DFT results

PBEsol predicts that the rhombohedral TiSiC2(11-20) surface (space group R3m) (film thickness 9.6 Å) has an ionization potential of 4.28 eV. LAK predicts that the orthorhombic FeTeS(100) surface (space group Pmn21) (film thickness 3.6 Å) (remark: doubtful) has an ionization potential of 4.96 eV. LDA gives the monoclinic AlTaO4(110) surface (space group C2/m) (film thickness 7.2 Å) an ionization potential of 7.55 eV. PBEsol predicts that the M'-YTaO4(010) surface (space group P2/c) (film thickness 10.8 Å) has an ionization potential of 7.62 eV. rSCAN gives the cubic Cs2NaScF6(110) surface (space group Fm-3m) (film thickness 12.1 Å) an ionization potential of 8.19 eV. PBE gives the (11-20) surface of InGaPAs (space group R3m) (6.2 Å film) an ionization potential of 5.13 eV. revTPSS gives the α-quartz-type BeF2(0001) surface (film thickness 10.6 Å) an ionization potential of 9.73 eV. PBEsol predicts that a two-dimensional crystal of HfSnPt2S8 has an ionization potential of 6.24 eV.